DFT results

At the r2SCAN+rVV10 level, Au substituting for Ag in La4Pt3Ag (space group Pmm2) (1 in 4) (remark: doubtful: it includes the strain energy of another functional's geometry) shows a ΔE$_{sub}$ of -1.3 eV.

According to SevenNet-l3i5 (machine-learned potential), the $\mathrm{F_{O}}$ defect (2-fold site) in Al$_5$N$_3$O$_3$ (space group No. 25) (1 in 12) has a ΔE$_{sub}$ of -0.2 eV.

According to LDA, La substituting for Pu in PuIr2 (space group Fd-3m) (1 in 8) (remark: doubtful: it includes the strain energy of another functional's geometry) has a ΔE$_{sub}$ of -0.1 eV.

At the PET-MAD-S 1.6 (machine-learned potential) level, the $\mathrm{As_{Si}}$ defect in Ta$_2$RuSi$_2$ (space group No. 12) (1 in 12) shows a ΔE$_{sub}$ of 1.1 eV.

According to r2SCAN+SOC, the $\mathrm{Cd_{Ag}}$ defect in Pd$_2$Au$_5$Ag (space group No. 55) (1 in 4) (remark: doubtful: it includes the strain energy of another functional's geometry) has a ΔE$_{sub}$ of -0.8 eV.

According to SevenNet-l3i5 (machine-learned potential), Mn substituting for As (6-fold site) in As2Se3 (space group C2/m) (1 in 12) (remark: doubtful: it includes the strain energy of another functional's geometry) has a ΔE$_{sub}$ of -0.8 eV.

At the SOGGA level, the $\mathrm{Sb_{Si}}$ defect (site 5 of 5) in Sn$_3$Si$_5$C$_6$Ge$_2$ (space group No. 1) (1 in 10) (remark: doubtful: it includes the strain energy of another functional's geometry) shows a ΔE$_{sub}$ of 1.3 eV.

At the HSE level, Bi substituting for Se (site 1 of 3) in CdHg4Se3Te2 (space group C2) (1 in 9) (remark: doubtful: it includes the strain energy of another functional's geometry) shows a ΔE$_{sub}$ of 1.8 eV.

According to LDA, the $\mathrm{Mg_{Ga}}$ defect (next to 4 As) in GaAlAsSb (space group No. 160) (1 in 8) (remark: doubtful: it includes the strain energy of another functional's geometry) has a ΔE$_{sub}$ of -0.1 eV.

According to TM, Pb substituting for Ga (8-fold site) in Zr5Ga4 (space group P63/mcm) (1 in 16) (remark: doubtful: it includes the strain energy of another functional's geometry) has a ΔE$_{sub}$ of 1.7 eV.

According to r²SCAN, Mo substituting for V in VRh (space group P4/mmm) (1 in 16) has a ΔE$_{sub}$ of 0.5 eV.

According to MACE-MPA-0 (machine-learned potential), the $\mathrm{As_{S}}$ defect (next to 6 Mg) in Mg$_6$CdZnS$_8$ (space group No. 123) (1 in 16) has a ΔE$_{sub}$ of 2.3 eV.

According to LDA, the $\mathrm{Pb_{Ga}}$ defect (site 2 of 2) in Ga$_3$AlAs$_2$Sb$_2$ (space group No. 5) (1 in 12) (remark: doubtful: it includes the strain energy of another functional's geometry) has a ΔE$_{sub}$ of 1.3 eV.

At the HSE level, H substituting for O in α-AgGaO2 (space group R-3m) (1 in 14) (remark: doubtful: it includes the strain energy of another functional's geometry) shows a ΔE$_{sub}$ of 4.1 eV.

According to LDA, the $\mathrm{As_{W}}$ defect in 2H-WTe$_2$ (space group No. 194) (1 in 8) (remark: doubtful: it includes the strain energy of another functional's geometry) has a ΔE$_{sub}$ of 2.4 eV.

At the r²SCAN level, Sc substituting for Y (site 2 of 4) in Y6PdNi (space group Pmc21) (1 in 24) shows a ΔE$_{sub}$ of 0.1 eV.

At the r2SCAN+D3(BJ)-ATM level, the $\mathrm{Bi_{Sn}}$ defect in Mg$_2$SnZnO$_4$ (space group No. 6) (1 in 4) shows a ΔE$_{sub}$ of 1.5 eV.

According to r2SCAN+rVV10+SOC, Y substituting for Sr in SrSc2Te4 (space group P21/m) (1 in 4) (remark: doubtful: it includes the strain energy of another functional's geometry) has a ΔE$_{sub}$ of 0.5 eV.

According to rVV10, Mg substituting for Hf in 1T-HfS2 (space group P-3m1) (1 in 9) has a ΔE$_{sub}$ of 3.4 eV.

According to r²SCAN, the $\mathrm{S_{Se}}$ defect in Cu$_2$PSe$_4$ (space group No. 121) (1 in 20) has a ΔE$_{sub}$ of -0.3 eV.

At the r²SCAN level, F substituting for C in Nb2AlC MAX phase (space group P63/mmc) (1 in 8) shows a ΔE$_{sub}$ of 0.4 eV.

According to GGA-PBEsol, the $\mathrm{Sc_{Ti}}$ defect in TiNbGe (space group No. 129) (1 in 8) has a ΔE$_{sub}$ of 0.7 eV.

According to r²SCAN, Sn substituting for Sb in Sc4CuC2Sb (space group P-6m2) (1 in 4) (remark: doubtful: the cells may differ in a second way, such as a distortion that only some of them made, so their differences needn't come from the stated change) has a ΔE$_{sub}$ of 0.2 eV.

According to PET-OMat-S (machine-learned potential), Zn substituting for Cu in La3Cu4Al4 (space group I-42m) (1 in 12) has a ΔE$_{sub}$ of 0.0 eV.

At the PET-OMAD-S (machine-learned potential) level, As substituting for Bi in Au4InBiSb2 (space group I4/mmm) (1 in 4) shows a ΔE$_{sub}$ of 0.1 eV.

At the N12 level, the $\mathrm{O_{C}}$ defect (next to 1 Hf and 5 Ti) in Hf$_2$Ti$_3$C$_4$ (space group No. 12) (1 in 12) (remark: doubtful: it includes the strain energy of another functional's geometry) shows a ΔE$_{sub}$ of -4.0 eV.

At the r2SCAN+SOC level, the $\mathrm{Hf_{Ca}}$ defect (site 2 of 3) in ordered Sr$_{0.375}$Ca$_{0.625}$ (space group No. 65) (1 in 20) (remark: doubtful: it includes the strain energy of another functional's geometry) shows a ΔE$_{sub}$ of 2.6 eV.

At the GGA-PBEsol level, the $\mathrm{Pd_{Rh}}$ defect (next to 4 Mg and 4 Y) in MgY$_2$Rh$_3$ (space group No. 164) (1 in 18) shows a ΔE$_{sub}$ of -0.3 eV.

At the r2SCAN-L level, the $\mathrm{Ti_{Hf}}$ defect in Hf$_4$Mn (space group No. 87) (1 in 20) shows a ΔE$_{sub}$ of 0.0 eV.

According to HSE, Gd substituting for Ti in gamma-TiAl (space group P4/mmm) (1 in 16) has a ΔE$_{sub}$ of 0.1 eV.

At the LDA level, the $\mathrm{Br_{S}}$ defect in La$_8$AsTe$_4$S$_3$ (space group No. 166) (1 in 6) shows a ΔE$_{sub}$ of 1.4 eV.

According to r²SCAN, the $\mathrm{Ag_{Rh}}$ defect (next to 8 Ti) in Ti$_3$MoRh$_2$ (space group No. 164) (1 in 12) has a ΔE$_{sub}$ of 2.7 eV.